Task: estimate the HSE06@PBE result for trigonal HfSiC2 (space group P3m1, No. 156) ((0001) in-plane biaxial strain of -1.6%).
Answer: theoretical band gap 1.61 eV

Q: What does Stillinger-Weber (force field) give for ZnSe ((001) in-plane biaxial strain of +2.25%)?
A: The energy difference ΔE with respect to the unstrained lattice is 6.836 meV per atom and the mean biaxial stress (tension positive) is 2.179 GPa.